{"compound": "K2 Ni3 Se4", "space_group": "Fmmm", "method": "r²SCAN", "n-type DOS effective mass [m0]": 1.6, "conduction band effective density of states Nc at room temperature [cm^-3]": 5.2e+19, "energy offset of the second conduction band from the first [eV]": 0.55, "effective mass of a hole (m*h) [m0]": 1.5, "effective hole mass for density of states calculations [m0]": 3.5, "NV (300 K) [cm^-3]": 1.6e+20}
{"compound": "C6H6Br2", "space_group": "P3221", "method": "r²SCAN+rVV10", "n-type DOS effective mass [m0]": 10, "conduction band effective density of states Nc at room temperature [cm^-3]": 8.5e+20, "energy offset of the second conduction band from the first [eV]": 0.00, "effective mass of a hole (m*h) [m0]": 7.4, "effective hole mass for density of states calculations [m0]": 11, "NV (300 K) [cm^-3]": 8.6e+20}